crystal & space group & system & method & remark & result \\
\hline
C occupying an interfacial Si site in the coincidence-matched Si-terminated CoSi$_2$(111)/β-Si$_3$N$_4$(0001) heterostructure & - & one solute atom per 0.49 nm², matched at 4:1 surface cells, rotated by 0°, Si3N4 strained by -1.2% and -1.2% & RPBE & not checked against measurements; an idealized interface, with no sites tried inside the Si3N4 & solute segregation energy to the energetically preferred site from a substitutional site in bulk CoSi$_2$ (negative if bound) -0.68 eV \\
α-cristobalite SiO$_2$ (101) with silanol number α$_{OH}$ = 4.9 nm⁻² (single silanols) & - & O atom (in C4H12NO3Si; bonded to C and O; accepting an H bond from O) of the adsorbed product of the step O-SiMe2(NMe2)* + O3 → O-SiMe(NMe2)(CH2-OOOH)* (earlier: SiMe2(NMe2)2 binds at O-H and loses NMe2 as HNMe2), coverage 0.61 per nm² & r2SCAN on r2SCAN+rVV10 geometries & the product may have lower forms & net Bader charge of the oxygen atom in the ground state -0.66 e; Bader charge on core-ionised O, counting the hole's positive charge -0.38 e; number of electrons gained by the adsorbate on core-hole formation from Bader analysis, which overestimates the charge transfer 0.08 \\
magnesium-doped wurtzite BeO (16.7% of cation sites) & - & stress-free, one quasi-random Be40Mg8O48 cell, single domain & HSE06 & not checked against measurements & stiffness tensor element c$_{11}$ 370 GPa; stiffness tensor element c$_{12}$ 131 GPa; stiffness tensor element c$_{13}$ 113 GPa; stiffness tensor element c$_{33}$ 361 GPa; stiffness tensor element c$_{44}$ 119 GPa \\
Si & - & substitutional gallium atom complexed with the carbon interstitial, net spin 0 μB at charge +1 and 1 μB at charge 0, in a metastable form at charge 0 & r2SCAN & it has rearranged away from the named sites; from an extrapolated curve; such values missed their lab check & reorganisation energy λ for q = 0, starting at the q = +1 equilibrium geometry 0.39 eV \\
bare Mo(110) surface & - & tetrakis(dimethylamido)hafnium adsorbed on a full inhibitor layer of acetylacetone (enol) (bound by Hacac → C5H7O2* + ½ H2; 3.3 per nm²), 1.54 nm² cell & rev-vdW-DF2//r2SCAN+rVV10 & not checked against measurements & energy of molecular adsorption, with negative values meaning bound -0.63 eV \\
beta-Si3N4 & P63/m & B on Si's site next to C on N's site, in its lowest form at each charge & HSE06 & not checked against measurements & transition level ε(0/−) measured from the VBM 1.70 eV; pressure coefficient of the (0/-1) transition level relative to the valence band maximum 17 meV/GPa; pressure derivative of the (0/-1) level depth below the conduction-band minimum -4 meV/GPa \\
rhombohedral LaAlO$_3$ & R-3c & migration of the carbon interstitial, path: the lowest for long-range travel within one plane, charge +4 & r2SCAN & rough, as the host's stress is far from linear; a rival form or path lies close; depends on the cell's size; not checked against measurements & migration volume (positive if pressure raises the barrier) 3.7 Å³; slope of migration energy vs. tensile biaxial strain in the (001) plane 130 meV/%; lower limit over orientations of the slope of hopping barrier versus tensile strain, uniaxial loading along [100] -37 meV/%; max. dE_m/dε over orientations (uniaxial stress ∥ [100], tensile ε > 0) 154 meV/% \\
Mo(HN(CH3)2)(N(CH3)2)N adsorbed on Mo/N-terminated β-Mo2N(001) & - & - & rev-vdW-DF2 & this method missed its lab check & formation energy w.r.t. Mo(s) + CH$_4$(g) + NH$_3$(g) + H$_2$(g) 1.87 eV \\